r²SCAN-D4//ωB97X-D3(BJ) run on the gas-phase dissociative electron attachment e⁻ + H2CN → CH2⁻ + N, parent molecule: methaniminyl radical (remark: not checked against measurements) finished: thermodynamic threshold (T = 0 K) = 5.70 eV